DFT results

| formula | case | method | remark | coverage-induced shift of the transition-state energy from its clean-surface value, both relative to the gas phase [eV] |
|---|---|---|---|---|
| the reaction Ru(hfac)2(CO)2* + O* → Ru(hfac)(CO)2* + CF3C(O)2CHC(CF3)O* on Ru(0001) precovered with 5.0 O per nm² | 1.59 nm² cell, hfac: hexafluoroacetylacetonate | RPBE//rev-vdW-DF2 | only an estimate, as no saddle converged; the clean surface's cell may differ in width; the clean surface's value is doubtful; it binds differently on the clean surface | 1.93 |
| reaction MoH2Cp2* + O* → MoH2(cyclo[CCHCHCHCH])(Cp)* + OH* on Mo(321) precovered with 10.8 O per nm² | 1.67 nm² cell | r2SCAN+rVV10//rev-vdW-DF2 | the same calculation in rev-vdW-DF2 missed its lab check on clean surfaces' barriers; the barrier may be far too high, as the path may not begin at the reactant's lowest pose; the clean surface's cell may differ in width; it binds differently on the clean surface | 3.75 |
| HCHO(a) → CH2(a) + O(a) on Rh(111) precovered with 1.3 hexafluoroacetylacetonato ligands/nm² | 1.57 nm² cell, hfac: hexafluoroacetylacetonate | optB88-vdW//rev-vdW-DF2 | the same calculation in rev-vdW-DF2 missed its lab check on clean surfaces' barriers; the clean surface's cell may differ in width | -0.10 |
| N2O* → N2* + O* on Cp-precovered Ir(111) (1.9 Cp/nm²) | 1.61 nm² cell | RPBE//rev-vdW-DF2 | the layer has a lower arrangement that the search missed; counts from the reactant's rearranged layer; the top may be too high, as its layer is in a higher form than the reactant's; the clean surface's cell may differ in width | -0.18 |
| SiH3CH3* → CH3* + SiH3* on the (110) face of CsCl-type RuSi, Ru/Si-terminated, with an Si precoverage of 14.4 per nm² | 0.97 nm² cell | rev-vdW-DF2 | this method missed its lab check on clean surfaces' barriers; it binds differently on the clean surface | 1.95 |
| reaction Cu(acac)2* → Cu(acac)* + acac* on Al-terminated θ-CuAl2(001) precovered with 1.6 acac per nm² | 1.83 nm² cell, acac: acetylacetonate | rev-vdW-DF2 | this method missed its lab check on clean surfaces' barriers; the saddle has no imaginary mode on a rigid slab; the surface itself rearranges; the layer rearranges into a higher form than its reference, and a lower one may exist; the saddle is mainly another motion than the bond's breaking; the clean surface's value is doubtful | 0.30 |
| *AlH(CH3)2 decomposition to *AlH(CH3) + *CH3 over the Al-terminated (100) facet of RuAl already covered by 22.3 Ru adatoms per nm² | 1.07 nm² cell | optB88-vdW//rev-vdW-DF2 | the same calculation in rev-vdW-DF2 missed its lab check on clean surfaces' barriers; the layer has a lower arrangement that the search missed; the program warned about an electronic state; the layer is metastable; further bonds break past the saddle | -2.65 |
| the reaction Si3H8* → SiH3SiH2SiH2* + H* on Si-terminated MnP-type RhSi(011) (axes b < a < c) precovered with 8.8 Cl per nm² | 1.58 nm² cell | RPBE//rev-vdW-DF2 | the barrier may be too low, as DFT didn't follow the whole path; the clean surface was searched harder than the layer | 0.82 |
| SiH2Cl2* → SiH2Cl* + Cl* on Mo-precovered, Si-terminated Mo3Si(110) (17.7 Mo/nm²) | 1.35 nm² cell | RPBE//rev-vdW-DF2 | a reactant or product has no intact minimum; it binds differently on the clean surface; further bonds break past the saddle | 0.23 |